Relaxed structures from a DFT study of the aqueous cleavage of the Ga-O bond of Ga(OH)2(H2O)-OSn(OH)3 (a cluster model of an oxide of In, Ga, Zn or Sn, such as IGZO or ITO) by OH⁻; 3 further explicit waters, hydrolysis

They can include metastable forms and fragments. Learned potentials proposed many of the starting structures.

The products' complex (1 Ga, 14 H, 11 O and 1 Sn atoms, charge -1, singlet), relaxed in B3LYP-D4 in a continuum of water:
27
pbc="F F F"
O 1.667 -1.692 2.933
Sn 0.087 -0.726 2.071
O -1.186 -2.319 2.026
O -0.817 0.029 3.748
O 1.293 0.867 1.722
Ga 0.721 1.374 -2.041
O -0.047 2.085 -0.485
O -0.663 0.502 -2.944
O -1.481 0.326 0.805
O 1.628 2.629 -3.055
O 0.663 -1.578 0.084
O 1.932 0.055 -1.499
O -1.651 -1.353 -1.333
H 1.384 -2.556 3.271
H -1.769 -2.288 2.8
H -0.341 0.816 4.054
H -0.343 3.002 -0.577
H -0.379 0.18 -3.812
H -1.036 1.078 0.299
H -1.791 -0.289 0.096
H 0.946 1.415 0.989
H 1.219 -0.943 -0.484
H -0.149 -1.732 -0.46
H 2.709 0.437 -1.064
H 1.04 3.336 -3.359
H -2.297 -1.943 -1.747
H -1.338 -0.71 -2.037
